Computed values

r2SCAN run on BiNbO₄ [Cmc2₁], +1.5% [010] uniaxial strain finished: energy difference ΔE with respect to the unstrained lattice = 1.056 meV per atom, axial stress under uniaxial loading (tensile positive) = 1.594 GPa
LDA run on V₅Ge [Cmmm], pressure: 5 GPa finished: cell volume per atom = 12.4 Å³/atom